{"compound": "BeGa2O4", "space_group": "I-42d, #122", "system": "H_i", "method": "the study of a defect in DD-RSH-CAM (on r²SCAN's structures)", "donor level below the conduction-band bottom, by DD-RSH-CAM [eV]": 0.94, "defect's acceptor level by DD-RSH-CAM, above the valence-band top [eV]": 5.58, "defect's deepest level by DD-RSH-CAM, from the nearer band edge [eV]": 0.94}